Computed values

According to HSE06@PBE, anti-Ruddlesden–Popper Ba$_4$As$_2$O (space group I4/mmm) (+0.8% biaxial strain parallel to (100)) has a computed minimum direct band gap of 1.264 eV.
At the DFT (r2SCAN) level, TaTi$_2$C$_2$Si (space group P-6m2) shows a computed band gap E$_g$ of 0.00 eV.
At the DFT-PBE level, neodymium nickel antimonide (NdNi2Sb2) (space group P4/nmm) shows an E$_{form}$ of -0.64 eV atom⁻¹.
According to MACE-MPA-0 (machine-learned potential), Li$_2$In$_2$SSe$_3$ (space group C2) (remark: without LO-TO splitting) has a highest optical phonon frequency at Γ of 342 cm⁻¹.
According to DFT-PBE, Cd4S3Se (space group P3m1) (at 2 GPa) has a lowest ω$_{opt}$(Γ) (< 0 if imaginary) of 28.20 cm⁻¹.
At the DFT (r2SCAN) level, Rh (space group Fm-3m) (pressure: 2.5 GPa) shows a density of states within about 0.2 eV of the Fermi energy of 1.262 states/eV per atom and a mean magnitude of the group velocity on the Fermi surface of 6.323 10⁵ m/s.
At the CHGNet 0.3.0 (machine-learned potential) level, ThPt$_2$Si$_2$ (space group P4/nmm) (-3% biaxial strain parallel to (001)) (remark: without LO-TO splitting) shows a highest optical phonon frequency at Γ of 282 cm⁻¹.
At the LAK level, ReRu (space group Pm-3m) shows a density of states within about 0.2 eV of the Fermi energy of 1.135 states/eV per atom, a spin polarisation near the Fermi level of 31.57 % and a largest on-site spin moment of 1.227 μB.